Computed values

1. tetragonal Ru$_{3}$PtGeSi$_{3}$ in P4mm: PBEsol D(E) averaged from about 0.2 eV below to about 0.2 eV above E$_{F}$ 0.407 states/eV per atom
2. orthorhombic ordered CaCuSb$_{0.5}$As$_{0.5}$ in Imma: HSE06 atomic volume 21.5 Å³/atom
3. monoclinic NbSnS$_{4}$ in C2/m: r²SCAN+D3(BJ) lattice parameter a 13.13 Å, unit cell dimension b 3.531 Å, unit-cell edge length c 6.444 Å, mass per unit volume 4.318 g/cm^3, mean NN distance 2.494 Å, average distance from Sn to its 6 nearest neighbors 2.586 Å
4. SrIr2In2 in I4/mmm: HSE06 elastic stiffness constant C$_{33}$ 183.2 GPa, elastic stiffness constant C$_{44}$ 38.69 GPa, ν$_{VRH}$ 0.344, longitudinal acoustic velocity (polycrystalline average) 3.890 km/s, v$_{t}$ (polycrystal) 1.897 km/s, Debye temperature derived from elastic moduli 225.1 K
5. CrB3 in R-3m, on the lattice of ReB3: HSE06 wavenumber of the lowest-lying optical phonon at the Brillouin zone centre (negative if imaginary) 193.5 cm-1
6. Al3P2As in Imm2: DD-r²SCANH calculated band gap 2.36 eV
7. CuRh2Pt in I4/mmm: PBEsol intrinsic resistivity at 300 K 11.9 μΩ·cm
8. cubic ZrGa$_{7}$ in Fm$\bar{3}$m: PBEsol calculated band gap 0.00 eV
9. tetragonal KAlO$_{3}$ in P4mm: PBEsol ρ × λ parallel to the c axis 150.4 10⁻¹⁶ Ω m²
10. tetragonal NiRhAl$_{2}$ in P4/mmm: PBEsol calculated band gap 0.00 eV
11. orthorhombic WV$_{3}$C$_{4}$ in Amm2: PBEsol bulk modulus B 229 GPa
12. tetragonal Ba$_{2}$LuAgO$_{4}$ in P4/mmm, lattice fixed to that of Ba$_{2}$ScAgO$_{4}$: DD-r²SCANH calculated band gap 3.10 eV